Within PET-OMat-S+D3(BJ) (machine-learned potential), monoclinic MgCa5SSe5 (space group #8) is found to have a Hill shear modulus of 36.97 GPa, a VRH-averaged elastic modulus E of 90.65 GPa, a max. Γ phonon freq. (computed cell) of 272.4 cm^-1, a ΔE_mix vs. C2/m Mg6SSe5 and C2/m Ca6SSe5 of 17.93 meV atom⁻¹, a Poisson's ratio (Voigt–Reuss–Hill average) of 0.226 and a polycrystalline longitudinal sound velocity of 5.272 km/s.
orthorhombic SnSi3O8 (space group #47) was studied in rigid-ion Morse (force field), where its Hill shear modulus equals 128.5 GPa, its VRH-averaged elastic modulus E equals 335.1 GPa, its Poisson's ratio (Voigt–Reuss–Hill average) equals 0.304, its polycrystalline longitudinal sound velocity equals 9.579 km/s, its aggregate shear-wave velocity V_S equals 5.086 km/s and its Debye temperature from elastic constants equals 807.0 K.
Within SevenNet-l3i5 (machine-learned potential), HfMo2SiC4 (space group P3m1) (remark: doubtful: it relaxed to a cell whose proportions differ from the given one's by over 8%) is found to have a Hill shear modulus of 33.23 GPa, a VRH-averaged elastic modulus E of 94.49 GPa, a single-crystal elastic constant C11 of 260.2 GPa, a single-crystal elastic constant C12 of 160.5 GPa, a single-crystal elastic constant C13 of 163.8 GPa and a single-crystal elastic constant C33 of 323.4 GPa.
monoclinic Ac4N2Se2O (space group #8) was studied in r²SCAN, where its Hill shear modulus equals 22.50 GPa, its VRH-averaged elastic modulus E equals 58.65 GPa, its max. Γ phonon freq. (computed cell) equals 521.6 cm^-1, its Poisson's ratio (Voigt–Reuss–Hill average) equals 0.303, its polycrystalline longitudinal sound velocity equals 3.355 km/s and its aggregate shear-wave velocity V_S equals 1.782 km/s.
monoclinic BiLaNa2Te2S2 (space group #10) was studied in PET-OMat-S (machine-learned potential), where its Hill shear modulus equals 18.18 GPa, its VRH-averaged elastic modulus E equals 45.36 GPa, its max. Γ phonon freq. (computed cell) equals 213.2 cm^-1, its Poisson's ratio (Voigt–Reuss–Hill average) equals 0.248, its polycrystalline longitudinal sound velocity equals 3.337 km/s and its aggregate shear-wave velocity V_S equals 1.933 km/s.
trigonal Ga3BN3As (space group #156) was studied in MACE-MPA-0 (machine-learned potential) (remark: doubtful: the cell is unstable against strain in DFT), where its Hill shear modulus equals 25.69 GPa, its VRH-averaged elastic modulus E equals 69.65 GPa, its single-crystal elastic constant C11 equals 186.6 GPa, its single-crystal elastic constant C12 equals 115.8 GPa, its single-crystal elastic constant C13 equals 23.54 GPa and its single-crystal elastic constant C33 equals 101.7 GPa.
orthorhombic CdMgO2 (space group #59) was studied in GGA-PBEsol, where its Hill shear modulus equals 71.23 GPa, its VRH-averaged elastic modulus E equals 184.3 GPa, its total energy with respect to the R-3m structure equals 10.03 meV atom⁻¹, its Poisson's ratio (Voigt–Reuss–Hill average) equals 0.294 and its polycrystalline longitudinal sound velocity equals 6.254 km/s.
Within PET-MAD-S 1.6 (machine-learned potential), BaMgTe2 (space group R3m) is found to have a Hill shear modulus of 22.01 GPa, a VRH-averaged elastic modulus E of 55.99 GPa, a single-crystal elastic constant C11 of 65.56 GPa, a single-crystal elastic constant C12 of 29.51 GPa, a single-crystal elastic constant C13 of 22.91 GPa and a single-crystal elastic constant C33 of 87.93 GPa.
Within PET-OMat-S (machine-learned potential), Al3AsSb2 (space group Imm2) is found to have a Hill shear modulus of 31.27 GPa, a VRH-averaged elastic modulus E of 78.53 GPa, a Poisson's ratio (Voigt–Reuss–Hill average) of 0.256, an empirically estimated Vickers hardness of 4.722 GPa, a polycrystalline longitudinal sound velocity of 4.897 km/s and an aggregate shear-wave velocity V_S of 2.806 km/s.
Within PET-MAD-S 1.6 (machine-learned potential), cubic WZnBa2S6 (space group #225) is found to have a Hill shear modulus of 29.48 GPa, a VRH-averaged elastic modulus E of 78.11 GPa, a single-crystal elastic constant C11 of 107.6 GPa, a single-crystal elastic constant C12 of 57.67 GPa, a single-crystal elastic constant C44 of 32.94 GPa and a Poisson's ratio (Voigt–Reuss–Hill average) of 0.325.
monoclinic MgGeO3 (space group #12) was studied in PET-MAD-S 1.6 (machine-learned potential), where its Hill shear modulus equals 75.55 GPa, its VRH-averaged elastic modulus E equals 189.6 GPa, its Poisson's ratio (Voigt–Reuss–Hill average) equals 0.255, its polycrystalline longitudinal sound velocity equals 7.188 km/s, its aggregate shear-wave velocity V_S equals 4.122 km/s and its Debye temperature from elastic constants equals 616.2 K. In experiments on MgGeO3 (ilmenite structure, R-3), the longitudinal speed of sound is 7.97 km/s (polycrystal) and the transverse speed of sound is 4.21 km/s (polycrystal).
Within SevenNet-l3i5 (machine-learned potential), rhombohedral ZnNiPdLa (space group #160) is found to have a Hill shear modulus of 29.32 GPa, a VRH-averaged elastic modulus E of 79.97 GPa, a single-crystal elastic constant C11 of 143.5 GPa, a single-crystal elastic constant C12 of 80.70 GPa, a single-crystal elastic constant C13 of 74.73 GPa and a single-crystal elastic constant C33 of 135.1 GPa.
Cu2ScAlSe4 (space group I-42m) was studied in PET-OMat-S (machine-learned potential), where its Hill shear modulus equals 17.27 GPa, its VRH-averaged elastic modulus E equals 47.43 GPa, its single-crystal elastic constant C11 equals 79.82 GPa, its single-crystal elastic constant C12 equals 61.49 GPa, its single-crystal elastic constant C13 equals 52.17 GPa and its single-crystal elastic constant C33 equals 71.80 GPa.
orthorhombic Cu3Au (space group #47) was studied in PET-OMat-S (machine-learned potential), where its Hill shear modulus equals 35.94 GPa, its VRH-averaged elastic modulus E equals 99.38 GPa, its Poisson's ratio (Voigt–Reuss–Hill average) equals 0.382, its polycrystalline longitudinal sound velocity equals 3.968 km/s, its aggregate shear-wave velocity V_S equals 1.731 km/s and its Debye temperature from elastic constants equals 244.9 K. In experiments on Cu3Au (Pm-3m), the Debye temperature is 285 K (calorimetric, ordered). In experiments on Cu3Au (fcc, Fm-3m), the Young's modulus is 114.74 GPa (polycrystal).
Within GGA-PBEsol, triclinic InAlCdGeSbAs3 (space group #1) is found to have a Hill shear modulus of 28.02 GPa, a VRH-averaged elastic modulus E of 72.27 GPa, a max. Γ phonon freq. (computed cell) of 337.1 cm^-1, a ΔE_mix vs. Cm CdIn2GeSbAs3 and Cm CdAl2GeSbAs3 of -1.021 meV atom⁻¹, a Poisson's ratio (Voigt–Reuss–Hill average) of 0.290 and a polycrystalline longitudinal sound velocity of 4.240 km/s.
Within PET-OMAD-S (machine-learned potential), orthorhombic Ga6CdZn2W3 (space group #69) is found to have a Hill shear modulus of 74.23 GPa, a VRH-averaged elastic modulus E of 191.7 GPa, a Poisson's ratio (Voigt–Reuss–Hill average) of 0.291, a polycrystalline longitudinal sound velocity of 4.736 km/s, an aggregate shear-wave velocity V_S of 2.571 km/s and a Debye temperature from elastic constants of 346.7 K.
tetragonal NiFe3Zr8 (space group #89) was studied in MACE-MPA-0 (machine-learned potential), where its Hill shear modulus equals 21.08 GPa, its VRH-averaged elastic modulus E equals 59.56 GPa, its max. Γ phonon freq. (computed cell) equals 230.6 cm^-1, its ΔE_mix vs. I4/mcm Zr2Ni and I4/mcm Zr2Fe equals 0.965 meV atom⁻¹, its Poisson's ratio (Voigt–Reuss–Hill average) equals 0.413 and its polycrystalline longitudinal sound velocity equals 4.470 km/s.
Within GGA-PBEsol, triclinic Ag3SbS2TeSe (space group #1) is found to have a Hill shear modulus of 10.76 GPa, a VRH-averaged elastic modulus E of 28.52 GPa, a max. Γ phonon freq. (computed cell) of 315.1 cm^-1, a ΔE_mix vs. C2 Ag3SbS2Se2 and C2 Ag3SbS2Te2 of 2.735 meV atom⁻¹, a Poisson's ratio (Voigt–Reuss–Hill average) of 0.325 and a polycrystalline longitudinal sound velocity of 2.678 km/s.
Within HSEsol, Co2NiGa (space group F-43m) (remark: doubtful: the cell is unstable against strain in DFT) is found to have a Hill shear modulus of 81.61 GPa, a VRH-averaged elastic modulus E of 216.6 GPa, a single-crystal elastic constant C11 of 286.5 GPa, a single-crystal elastic constant C12 of 169.6 GPa, a single-crystal elastic constant C44 of 102.1 GPa and a Poisson's ratio (Voigt–Reuss–Hill average) of 0.327.
rhombohedral Al2Co3 (space group #166) was studied in MACE-MPA-0 (machine-learned potential), where its Hill shear modulus equals 40.47 GPa, its VRH-averaged elastic modulus E equals 110.0 GPa, its single-crystal elastic constant C11 equals 218.1 GPa, its single-crystal elastic constant C12 equals 125.1 GPa, its single-crystal elastic constant C13 equals 53.89 GPa and its single-crystal elastic constant C33 equals 270.8 GPa.
NaGaGeO4 (space group I-4) was studied in DFT-LDA (remark: doubtful: it relaxed to a cell whose proportions differ from the given one's by over 8%), where its Hill shear modulus equals 20.00 GPa, its VRH-averaged elastic modulus E equals 52.24 GPa, its single-crystal elastic constant C11 equals 104.2 GPa, its single-crystal elastic constant C12 equals 38.08 GPa, its single-crystal elastic constant C13 equals 38.93 GPa and its single-crystal elastic constant C33 equals 37.02 GPa.
tetragonal SnIn2S (space group #122) was studied in GGA-PBEsol, where its Hill shear modulus equals 16.08 GPa, its VRH-averaged elastic modulus E equals 42.83 GPa, its single-crystal elastic constant C11 equals 53.27 GPa, its single-crystal elastic constant C12 equals 37.37 GPa, its single-crystal elastic constant C13 equals 35.50 GPa and its single-crystal elastic constant C33 equals 58.75 GPa.
Within PET-OMAD-S (machine-learned potential), monoclinic Be2MgSe3 (space group #9) is found to have a Hill shear modulus of 32.44 GPa, a VRH-averaged elastic modulus E of 83.20 GPa, a Poisson's ratio (Voigt–Reuss–Hill average) of 0.282, a polycrystalline longitudinal sound velocity of 5.206 km/s, an aggregate shear-wave velocity V_S of 2.868 km/s and a Debye temperature from elastic constants of 353.0 K.
Within GGA-PBEsol, rhombohedral Na2RbP (space group #166) is found to have a Hill shear modulus of 10.75 GPa, a VRH-averaged elastic modulus E of 25.68 GPa, a single-crystal elastic constant C11 of 55.03 GPa, a single-crystal elastic constant C12 of 13.64 GPa and a single-crystal elastic constant C13 of 3.20 GPa.
Within SevenNet-l3i5+D3(BJ) (machine-learned potential), monoclinic In2RbKAs2O (space group #8) is found to have a Hill shear modulus of 12.00 GPa, a VRH-averaged elastic modulus E of 30.75 GPa, a max. Γ phonon freq. (computed cell) of 520.9 cm^-1, a ΔE_mix vs. C2/m Rb2In2As2O and C2/m K2In2As2O of -0.784 meV atom⁻¹, a Poisson's ratio (Voigt–Reuss–Hill average) of 0.282 and a polycrystalline longitudinal sound velocity of 2.906 km/s.
Within GGA-PBEsol, GaIn4N5 (space group I-4m2) is found to have a Hill shear modulus of 59.36 GPa, a VRH-averaged elastic modulus E of 156.5 GPa, a single-crystal elastic constant C11 of 242.5 GPa, a single-crystal elastic constant C12 of 64.96 GPa, a single-crystal elastic constant C13 of 121.8 GPa and a single-crystal elastic constant C33 of 190.3 GPa.
Within PET-OMAD-S (machine-learned potential), tetragonal Ti2NbHfN4 (space group #139) is found to have a Hill shear modulus of 139.1 GPa, a VRH-averaged elastic modulus E of 357.1 GPa, a single-crystal elastic constant C11 of 580.1 GPa, a single-crystal elastic constant C12 of 130.0 GPa, a single-crystal elastic constant C13 of 114.5 GPa and a single-crystal elastic constant C33 of 601.3 GPa.
Within MACE-MPA-0 (machine-learned potential), rhombohedral HfLa2BaO6 (space group #146) is found to have a Hill shear modulus of 38.42 GPa, a VRH-averaged elastic modulus E of 102.5 GPa, a single-crystal elastic constant C11 of 188.2 GPa, a single-crystal elastic constant C12 of 104.0 GPa, a single-crystal elastic constant C13 of 64.79 GPa and a single-crystal elastic constant C33 of 124.1 GPa.
triclinic Zn3As2O8 (space group #2) was studied in MACE-MPA-0 (machine-learned potential), where its Hill shear modulus equals 29.76 GPa, its VRH-averaged elastic modulus E equals 77.48 GPa, its Poisson's ratio (Voigt–Reuss–Hill average) equals 0.302, its polycrystalline longitudinal sound velocity equals 4.731 km/s, its aggregate shear-wave velocity V_S equals 2.521 km/s and its Debye temperature from elastic constants equals 357.3 K.
Nb3Sb (space group Pm-3n) (at 8 GPa) was studied in r²SCAN, where its Hill shear modulus equals 101.0 GPa, its VRH-averaged elastic modulus E equals 261.9 GPa, its single-crystal elastic constant C11 equals 387.4 GPa, its single-crystal elastic constant C12 equals 128.9 GPa, its single-crystal elastic constant C44 equals 85.54 GPa and its Poisson's ratio (Voigt–Reuss–Hill average) equals 0.297.
rhombohedral ZrLa2CaO6 (space group #146) was studied in SevenNet-l3i5 (machine-learned potential), where its Hill shear modulus equals 49.95 GPa, its VRH-averaged elastic modulus E equals 128.8 GPa, its single-crystal elastic constant C11 equals 211.1 GPa, its single-crystal elastic constant C12 equals 104.0 GPa, its single-crystal elastic constant C13 equals 58.85 GPa and its single-crystal elastic constant C33 equals 115.0 GPa.
rhombohedral Ga4PAsSb2 (space group #160) was studied in SevenNet-l3i5 (machine-learned potential), where its Hill shear modulus equals 25.68 GPa, its VRH-averaged elastic modulus E equals 66.18 GPa, its single-crystal elastic constant C11 equals 89.54 GPa, its single-crystal elastic constant C12 equals 36.42 GPa, its single-crystal elastic constant C13 equals 31.27 GPa and its single-crystal elastic constant C33 equals 92.92 GPa.